Simulation summary

1. orthorhombic BaAl$_{2}$Ga$_{2}$ (space group Cmm2), 2 + 2 superlattice: DFT-PBEsol D$_{calc}$ 4.939 g/cm3, mean nearest-neighbour distance 2.796 Å, a 6.355 Å, unit-cell edge length b 10.94 Å, c lattice constant 6.395 Å, Al–neighbour distance averaged over the 4 closest atoms 2.673 Å
2. orthorhombic Al$_{2}$SbAs (space group Pmn2$_{1}$), 2 + 2 superlattice: DFT-PBE D$_{calc}$ 3.895 g/cm3, mean nearest-neighbour distance 2.533 Å, a 4.232 Å, unit-cell edge length b 8.479 Å, c lattice constant 5.956 Å, Sb–neighbour distance averaged over the 4 closest atoms 2.673 Å